Rh2Si (No. 62), missing silicon atom by PBEsol + transition-state theory with r2SCAN vibrations (remark: the same calculation in r2SCAN missed its lab check on diffusion in compounds; a lower path may exist) → log10 of the defect's own diffusion coefficient in cm²/s at 300 °C (along c) -28.3
gas-phase reaction SiH(NMe2)3 + H2O → SiH(NMe2)2(OH) + HNMe2 by transition-state theory on r2SCAN-D4//PBE0-D3(BJ) (remark: not checked against measurements; the barrier from the reactants' complex may be much higher) → log10 of the rate per molecule in s⁻¹ under 100 Pa of the co-reactant (200 °C) -4.5, log10 of the rate per molecule in s⁻¹ under 100 Pa of the co-reactant (300 °C) -3.4, log10 of the rate per molecule in s⁻¹ under 100 Pa of the co-reactant (400 °C) -2.6